Computed values

We ran GGA-PBEsol on Ba4Bi3 (I-43d, no. 220) and found that its formation energy per atom is -0.94 eV atom⁻¹. When B3AlP3Sb (Amm2) is calculated with GGA-PBEsol (remark: doubtful: it includes the strain energy of another functional's geometry), the formation energy per atom is 0.14 eV atom⁻¹. We ran DFT-LDA on AgAuCu2In8 (P422) (remark: doubtful: it includes the strain energy of another functional's geometry) and found that its formation energy per atom is -0.07 eV atom⁻¹. We ran DFT-LDA on Co3Cu (P4/mmm, no. 123) (remark: doubtful: it includes the strain energy of another functional's geometry) and found that its formation energy per atom is 0.11 eV atom⁻¹. When AlB3Sb4 (C2/m) is calculated with PET-OMat-S (machine-learned potential) (remark: doubtful: it includes the strain energy of another functional's geometry), the formation energy per atom is 0.34 eV atom⁻¹. When ScCu2InO4 (C2/m, no. 12) is calculated with GGA-PBEsol, the formation energy per atom is -1.79 eV atom⁻¹. We ran MACE-MPA-0+D3(BJ) (machine-learned potential) on Na2Li2Se3O (P3m1, no. 156) and found that its formation energy per atom is -0.92 eV atom⁻¹. When BiPTe2 (P3m1) is calculated with PBE+D3(BJ), the formation energy per atom is 0.01 eV atom⁻¹. We ran PBE+D3(BJ) on HfSeTe (P3m1) and found that its formation energy per atom is -1.07 eV atom⁻¹. We ran PBE+U on Ca2TiVO6 (P-1, no. 2) and found that its formation energy per atom is -3.25 eV atom⁻¹. We ran GGA-PBEsol on Ga3AlN2As2 (Cm, no. 8) and found that its formation energy per atom is -0.30 eV atom⁻¹. We ran DFT-LDA on SrFeO2 (P4/mmm, no. 123) (FM ordering) and found that its formation energy per atom is -2.29 eV atom⁻¹.